At the HISS level, neutral Mg on the Al site (Mg$_\text{Al}$) in MgInAl (I4mm) (calculated in a cell of 27 atoms) shows an average DOS within approximately ±0.4 eV of the Fermi level of 0.372 states/eV per atom.
At the DFT (PBEsol) level, Ti5GeSi2 (Fmmm) shows an average DOS within approximately ±0.4 eV of the Fermi level of 0.998 states/eV per atom.
At the r²SCAN+D3(BJ)-ATM level, a neutral S vacancy in Hf4ZnN2S (P-6m2) (32-atom cell) shows an average DOS within approximately ±0.4 eV of the Fermi level of 0.318 states/eV per atom.
According to SG4, AgGa$_7$ (Fm$\bar{3}$m) (remark: doubtful) has an average DOS within approximately ±0.4 eV of the Fermi level of 0.390 states/eV per atom.
At the hybrid DFT (HSE06) level, neutral Ga on the Hf site (Ga$_\text{Hf}$) in Hf$_3$Co$_2$Ga$_4$ (P3) (calculated in a cell of 27 atoms) shows an average DOS within approximately ±0.4 eV of the Fermi level of 0.365 states/eV per atom.
According to DFT (PBEsol), ZrNb$_3$C$_3$ (R3m) has an average DOS within approximately ±0.4 eV of the Fermi level of 0.541 states/eV per atom.
According to optB88-vdW, Au at the Nb position (Au$_\text{Nb}$) (site 2 of 2) in monoclinic NbTe$_2$ (on 1 of 9 sublattice sites) has an average DOS within approximately ±0.4 eV of the Fermi level of 0.534 states/eV per atom.
According to DFT (r2SCAN), a neutral N vacancy defect (Vac$_\text{N}$) in Sr$_2$N$_2$Cl (C2/c) (calculated in a cell of 30 atoms) has an average DOS within approximately ±0.4 eV of the Fermi level of 0.372 states/eV per atom.